According to transition-state theory on r2SCAN+rVV10 (no better than guessing on published processes), the initial uptake of TaCl5 after the inhibitor aniline (100 Pa; a layer with a one-molecule gap in each cell wherever it stays) on clean Ru(0001) vs. amorphous SiO2 with 4.1 OH/nm² (precursor at 10 Pa) (remark: this method missed its lab check on sticking probabilities; first steps on ideal surfaces, not a film's selectivity; one patch of a glass that a learned potential made; the slab has a lower form; this approach missed its lab check on selectivity; uptake on Ru(0001) may be too high) has a log10 of the uptake rate on Ru(0001) over that on SiO2 (250 °C) of 0.0, a log10 of the uptake rate on Ru(0001) over that on SiO2 (400 °C) of 0.2 and a log10 of the uptake rate on Ru(0001) over that on SiO2 (550 °C) of 0.4.